Computed values

crystal & space group & theory & remark & formation energy from the elements [eV/atom] \\
\hline
HfZr$_{2}$Pd & P4/mmm & r²SCAN & - & -0.36 \\
KNaCdSe$_{2}$ & I$\bar{4}$m2 & DFT-LDA & doubtful: it includes the strain energy of another functional's geometry & -0.88 \\
ZnBiI & Cmcm & r2SCAN+D3(BJ)-ATM & - & -0.38 \\
In$_{5}$Ga$_{2}$P$_{3}$Bi$_{4}$ & R3m & HSE & - & -0.03 \\
CaGa$_{2}$S$_{4}$ & Cccm & PET-MAD-S 1.6 (machine-learned potential) & - & -1.33 \\
CsAcF$_{4}$ & P4/mmm & PBEsol+SOC & - & -3.71 \\
ScAuO$_{2}$ & R$\bar{3}$m & r²SCAN & - & -2.46 \\
CdZn$_{2}$SeTe$_{2}$ & P2 & HSE & - & -0.52 \\
ScLu$_{2}$AlO$_{6}$ & C2/m & MACE-MPA-0+D3(BJ) (machine-learned potential) & - & -3.65 \\
Pb$_{3}$Ga$_{2}$O$_{6}$ & I4/mmm & HSE & - & -1.25 \\
MgAg$_{2}$SnSe$_{4}$ & I$\bar{4}$2m & HSE & doubtful: it includes the strain energy of another functional's geometry & -0.60 \\
Ti2PtPd & Cmmm & GGA-PBEsol & - & -0.76 \\
Pb2ZnO3 & Immm & RPA@r2SCAN & - & -1.11 \\
Cd$_{4}$Hg$_{2}$Se$_{2}$TeS$_{3}$ & C2 & HSE & - & -0.57 \\
InAlB2As4 & Pmm2 & RPA@r2SCAN & - & -0.03 \\
ordered In0.25Ga0.25Al0.5Sb & Amm2, #38 & DFT-LDA & doubtful: it includes the strain energy of another functional's geometry & -0.12 \\